DFT results

| Crystal | Symmetry | System | Functional | Remark | Ionisation energy [eV] | measured |
|---|---|---|---|---|---|---|
| wurtzite AlSb | P63mc | (11-20) surface, 10.9 Å film | MS2 | - | 5.23 | AlSb (F-43m): ionisation energy 5.2 eV |
| LiZnP | F-43m | (110) surface, 14.2 Å film | r2SCAN+D3(BJ) | - | 4.18 | - |
| ilmenite NbLiO₃(0001) slab | - | 18.9 Å film | PBE | - | 6.71 | - |
| rock-salt PbSe(001) slab | - | 6.2 Å film | PBE | - | 4.48 | - |
| GaN | - | (10-10) film, about 11 Å thick | PBE | - | 5.66 | - |
| alpha-cristobalite SiO2 | P43212 | (001) surface, 5.2 Å film | HSE06@PBE | - | 8.99 | SiO2 (amorphous): ionisation energy 9.4 eV |
| Ga₂InAs₃(010) slab | Imm2 | 6.2 Å film | PBE+D3 | - | 4.89 | - |
| Ga₃PAsSb(112̄0) slab | P3m1 | 4.1 Å film | PBEsol | - | 5.20 | - |
| Ga₂AlIn₃Se₃Te₃ | - | sheet | PBEsol | doubtful | 4.89 | - |
| WS₂ | - | sheet | LDA | - | 5.97 | - |
| Al₂O₃(112̄0) slab | R3̄ | 9.6 Å film | BLYP+D3(BJ) | - | 7.11 | - |
| MgZnO2 | Ama2 | (100) surface, 4.9 Å film | PBE | - | 5.35 | - |
| Sn₄HfS₁₀ | C2/m | sheet, 2 layers | PBE+D3(BJ) | doubtful: the k-mesh, or the interpolation on it, may be too coarse | 6.65 | - |
| tetragonal KHF₂(100) slab | - | 14.0 Å film | LDA | - | 8.54 | - |
| Al₄SiO₈(001) slab | C2/m | 14.8 Å film | PBEsol | - | 6.61 | - |
| ordered Ga₀.₅Al₁.₅O₃(112̄0) slab | R3̄ | 9.7 Å film | PBEsol | - | 7.43 | - |